With r²SCAN ΔSCF on r²SCAN+rVV10 geometries, we obtain for a C atom (bonded to O and Co, and to Ir of the surface; one of 3 alike) of intact adsorbed Co(CO)3(NO) on bare (111)-oriented iridium surface (θ = 0.98 nm⁻²) (remark: its lab check passed, but had no case like this; at best metastable, as a reacted form is lower) a core-level C 1s binding energy (from the Fermi level, calibrated to one measured line) of 285.94 eV.
With PBEsol ΔSCF on r²SCAN+rVV10 geometries, we obtain for a C atom (bonded to 3 F and C; one of 2 alike) of intact adsorbed hexafluoroacetylacetone (enol) on fluorinated wurtzite ZnO(10-10), with 11.9 F per nm² (coverage 0.75 per nm²) (remark: its lab check passed, but had no case like this; the surface is metastable, as it has a lower form; at best metastable, as a reacted form is lower; a bond of the surface opens) a core-level C 1s binding energy (from the vacuum level of the adsorbate-free surface, calibrated to one measured line) of 298.61 eV.
With PBEsol ΔSCF on r²SCAN+rVV10 geometries, we obtain for a C atom (in C2H3O2; bonded to 2 O and C) of reacted acetic acid (split into C2H3O2 (on Si) and H (on N)) on bare β-Si3N4(10-10) (coverage 0.76 per nm²) (remark: its lab check passed, but had no case like this; other products may be lower; less sure, as electrons probably drifted into a level that the hole pulls down) a core-level C 1s binding energy (from the vacuum level of the adsorbate-free surface, calibrated to one measured line) of 294.89 eV.
Calculations on a C atom (in a molecule with no bond to the surface; bonded to H and 2 C; one of 4 alike) of intact adsorbed benzotriazole on α-cristobalite SiO2(101) with 2.4 OSiMe3 and 2.4 OH per nm² (coverage 0.61 per nm²) with PBEsol ΔSCF on r²SCAN+rVV10 geometries (remark: its lab check passed, but had no case like this; one of several forms of this termination) yield a core-level C 1s binding energy (from the vacuum level of the adsorbate-free surface, calibrated to one measured line) of 289.96 eV.
With r²SCAN ΔSCF on r²SCAN+rVV10 geometries, we obtain for a C atom (in C6H18N3Ti; bonded to 3 H and N; C-N 1.44 Å) of the adsorbed product of the step Ti(NMe2)4 → Ti(NMe2)3* + NMe2* on bare (110)-oriented tantalum surface (θ = 0.81 nm⁻²) (remark: its lab check passed, but had no case like this; the product may have lower forms; the hole is probably overscreened in this small cell) a core-level C 1s binding energy (from the Fermi level, calibrated to one measured line) of 285.63 eV.
Calculations on a C atom (bonded to H, N and C; one of 2 alike) of intact adsorbed pyridine on bare zinc-blende ZnS(110) (θ = 0.82 nm⁻²) with PBEsol ΔSCF on r²SCAN+rVV10 geometries (remark: its lab check passed, but had no case like this; less sure, as electrons probably drifted into a level that the hole pulls down) yield a core-level C 1s binding energy (from the vacuum level of the adsorbate-free surface, calibrated to one measured line) of 291.49 eV.
With HSE06 ΔSCF on r²SCAN+rVV10 geometries, we obtain for a C atom (in C5H7O2; bonded to 3 H and C; C-C 1.49 Å) of reacted acetylacetone (enol) (split into C5H7O2 (on Hf) and H (on O)) on hydroxylated (-111) facet of m-HfO2 bearing 2.3 terminal and 2.3 bridging OH groups plus 2.3 adsorbed H2O per nm² (θ = 0.76 nm⁻²) (remark: its lab check passed, but had no case like this; other products may be lower) a core-level C 1s binding energy (from the vacuum level of the adsorbate-free surface, calibrated to one measured line) of 289.61 eV.
Calculations on a C atom (bonded to 3 H and C; one of 2 alike) of intact adsorbed acetylacetone (enol) on bare, unpassivated (111) Cu2O (θ = 0.81 nm⁻²) with PBEsol ΔSCF on r²SCAN+rVV10 geometries (remark: its lab check passed, but had no case like this; another termination may be more stable; the surface is metastable, as it has a lower form; includes a rearrangement of the slab) yield a core-level C 1s binding energy (from the vacuum level of the adsorbate-free surface, calibrated to one measured line) of 290.42 eV.
Calculations on a C atom (bonded to 3 H and Si; one of 2 alike) of intact adsorbed SiMe2Cl2 on bare Ru(0001) (coverage 0.99 per nm²) with RPBE ΔSCF on r²SCAN+rVV10 geometries (remark: its lab check passed, but had no case like this; at best metastable, as a reacted form is lower; the hole is probably overscreened in this small cell) yield a core-level C 1s binding energy (from the Fermi level, calibrated to one measured line) of 284.74 eV.
Calculations on a C atom (in C8H20N2Si; bonded to 2 H, N and C; C-N 1.49 Å, C-C 1.52 Å) of reacted SiH2(NEt2)2 (split into C8H21N2Si (on Mo) and H (on Mo)) on bare (110)-oriented molybdenum surface (θ = 0.65 nm⁻²) with PBEsol ΔSCF on r²SCAN+rVV10 geometries (remark: its lab check passed, but had no case like this; other products may be lower) yield a core-level C 1s binding energy (from the Fermi level, calibrated to one measured line) of 285.88 eV.
With PBEsol ΔSCF on r²SCAN+rVV10 geometries, we obtain for a C atom (in CH3In; bonded to 3 H and In) of the adsorbed product of the step InMe2* → InMe* + Me* (earlier: InMe3 dissociates at its bond to Me) on bare, unpassivated (100) TiN (θ = 0.86 nm⁻²) (remark: its lab check passed, but had no case like this; the program warned about the relaxation's electronic state; the product may have lower forms) a core-level C 1s binding energy (from the Fermi level, calibrated to one measured line) of 283.95 eV.
Calculations on a C atom (in a molecule with no bond to the surface; bonded to 3 H and N; one of 4 alike) of intact adsorbed Hf(NEtMe)4 on hydroxylated α-Al2O3(0001) surface with 15.3 bridging OH groups per nm² (θ = 0.73 nm⁻²) with r²SCAN ΔSCF on r²SCAN+rVV10 geometries (remark: its lab check passed, but had no case like this) yield a core-level C 1s binding energy (from the vacuum level of the adsorbate-free surface, calibrated to one measured line) of 289.99 eV.
With HSE06 ΔSCF on r²SCAN+rVV10 geometries, we obtain for a C atom (in C8H25HfN4; bonded to 3 H and N; C-N 1.44 Å; one of 6 alike) of reacted Hf(NMe2)4 (turned into C8H25HfN4 (with H from the slab, on O)) on Si0.5Ge0.5(100) surface with OH bound to the Si atom and H to the Ge atom of each dimer, on alternating sides of the row (θ = 0.82 nm⁻²) (remark: its lab check passed, but had no case like this; one random arrangement of the alloy; other products may be lower) a core-level C 1s binding energy (from the vacuum level of the adsorbate-free surface, calibrated to one measured line) of 290.27 eV.
With PBEsol ΔSCF on r²SCAN+rVV10 geometries, we obtain for a C atom (in C8H13Pt; bonded to 3 H and C) of reacted Pt(MeCp)Me3 (split into C8H13Pt (on Ga and N) and CH3 (on Ga)) on bare, unpassivated (10-10) GaN (θ = 1.01 nm⁻²) (remark: its lab check passed, but had no case like this; other products may be lower) a core-level C 1s binding energy (from the vacuum level of the adsorbate-free surface, calibrated to one measured line) of 290.17 eV.
Calculations on a C atom (bonded to 2 H, C and Zn, and to Ta of the surface; one of 2 alike) of intact adsorbed ZnEt2 on bare, distorted (100) surface of cubic TaN (θ = 0.65 nm⁻²) with PBEsol ΔSCF on r²SCAN+rVV10 geometries (remark: its lab check passed, but had no case like this; the thin slab distorts; the surface is metastable, as it has a lower form; the slab is probably too thin, so it may be 0.4 eV off) yield a core-level C 1s binding energy (from the Fermi level, calibrated to one measured line) of 284.74 eV.
Calculations on a C atom (in C7H12HfNO; bonded to 3 H and N; one of 2 alike) of the adsorbed product of the step O-Hf(C5H5)(NMe2)2* + H2O → O-Hf(C5H5)(NMe2)(OH)* + HNMe2 (earlier: HfCp(NMe2)3 binds at O-H and loses NMe2 as HNMe2) on hydroxylated (001) face of monoclinic-phase ZrO2 bearing 7.5 bridging OH groups per square nanometer (θ = 0.93 nm⁻²) with HSE06 ΔSCF on r²SCAN+rVV10 geometries (remark: its lab check passed, but had no case like this; the product may have lower forms) yield a core-level C 1s binding energy (from the vacuum level of the adsorbate-free surface, calibrated to one measured line) of 290.32 eV.